DFT results

Task: estimate the GFN1-xTB (tight binding) result for SiGe (Pmma) (-2% biaxial strain in the (100) plane).
Answer: total energy per atom referenced to zero strain 8.604 meV/atom and average in-plane stress (tensile positive) -2.952 GPa